Simulation summary

1. alpha-quartz SiO2 [P3221], B on Si's site next to Mg on Si's site, charge -2, spin 1/2, about C1 symmetry: HSE06 hybrid DFT net spin on all the B atoms -0.01 electrons, net spin on all the Mg atoms 0.00 electrons, net spin on all the O atoms 1.01 electrons, net spin on all the Si atoms 0.00 electrons
2. low-density non-crystalline InGaZnO4 (mass density 5.53 g/cm³), O atom (bonded to 3 In and 1 Ga at 1.83 to 2.48 Å), defect-free quenched configuration #8: r2SCAN meta-GGA (remark: such values missed their lab check; a learned potential made the glass) quadrupole coupling C_Q of ¹⁷O -2.58 MHz, field-gradient asymmetry η 0.32
3. CuAu3 [Pm-3m], averaged over orientations, single crystal with fully diffuse surfaces: r2SCAN + SOC + a Boltzmann size-effect model (remark: not checked against measurements; its bulk resistivity comes from a calculation that missed its lab check) square-wire resistivity at 295 K (5 nm wide) 28.2 μΩ cm, square-wire resistivity at 295 K (10 nm wide) 17.2 μΩ cm, square-wire resistivity at 295 K (20 nm wide) 11.6 μΩ cm, square-wire resistivity at 295 K (50 nm wide) 8.23 μΩ cm
4. cyclo-C(CHC)CH(O)CHCHCHCH adsorbed on Ru(10-15): RPBE//rev-vdW-DF2 (remark: the same calculation in rev-vdW-DF2 missed its lab check) formation energy (against CH4(g), H2O(g) and H2(g)) 9.63 eV